Within r2SCAN ΔSCF, a Ga atom (with a share of the trapped electrons; neighbours O at 1.88, 1.88 and 1.95 Å; nearest metal Ga at 2.50 Å; 1.79 Å from the defect) at an O vacancy with one H 2.3 Å away (charge -1; as H on metal; the missing O was bonded to 2 Ga and 1 Zn; the metals nearest to the vacant site are Ga at 1.6 Å, Ga at 1.8 Å, Zn at 2.5 Å, Zn at 2.9 Å and Zn at 3.3 Å) in amorphous GaZnO_x (Ga/Zn = 1/5) (remark: not checked against measurements; a learned potential made the glass; metals trap two of the electrons, and in HSE06 such forms are almost never as stable as charge +1; without the cell's charged background, about 0.2 eV higher per unit of positive charge) is found to have a core-level Ga 2p binding-energy shift (relative to its element's mean in the defect-free film) of -0.36 eV.